Q: What does DFT-r2SCAN give for an H atom (neighbours Ga at 1.63 Å (which has 3 O), Zn at 1.78 Å (3 O); nearest O at 2.67 and 2.77 Å) at an O vacancy holding two H (charge 0; as two H on metals; the missing O was bonded to 2 In, 1 Ga and 1 Zn; nearest metals Ga at 1.7 Å, Zn at 2.1 Å, In at 2.5 Å, In at 2.8 Å and Ga at 2.9 Å) in underdense amorphous InGaZnO4 of density 5.53 g/cm³ (remark: such values missed their lab check, which had only other elements; a learned potential made the glass)?
A: The quadrupolar coupling C_Q(²H) is 0.085 MHz and the EFG tensor asymmetry is 0.08.